HSE06 hybrid DFT gives Bi₄ZnO₉ (space group No. 13) a formation enthalpy of -0.93 eV per atom.

r2SCAN+rVV10 predicts that Na4Ge2Te5 (space group P-1) has a formation enthalpy of -0.71 eV per atom.

r2SCAN meta-GGA gives Dy₂SeS (space group No. 160) a formation enthalpy of -2.17 eV per atom.

r2SCAN+rVV10 gives Be₂Ge₂AsP₃ (space group No. 5) a formation enthalpy of -0.31 eV per atom.

r2SCAN+rVV10 gives cubic N₂O₄ (space group No. 204) a formation enthalpy of -0.23 eV per atom.

r2SCAN meta-GGA predicts that Ca₄Fe₉O₁₇ (space group No. 5) has a formation enthalpy of -2.10 eV per atom.

r2SCAN meta-GGA predicts that Ti(CO₃)₂ (space group No. 14) (spin-paired calculation) has a formation enthalpy of -1.98 eV per atom.

r2SCAN+rVV10 predicts that Sr2Ca2Mg (space group I4/mmm) has a formation enthalpy of -0.01 eV per atom.

revTPSS predicts that Sc2Zr3N4 (space group P-3m1) has a formation enthalpy of -1.76 eV per atom.

r2SCAN meta-GGA gives Sc₃GaO₆ (space group No. 206) a formation enthalpy of -3.38 eV per atom.

r2SCAN+rVV10 gives KFeAs₂O₇ (space group No. 2) a formation enthalpy of -1.63 eV per atom.

r2SCAN meta-GGA gives Y₃Cu₉Al₂ (space group No. 71) a formation enthalpy of -0.28 eV per atom.